First-principles data

Crystal, Symmetry, Method, Remark, Highest zone-center phonon [cm⁻¹]
Ba2CaO3, "C2/c, #15", GGA-PBEsol, without LO-TO splitting, 552
GaAlSb2, "R3m, #160", r²SCAN, without LO-TO splitting, 322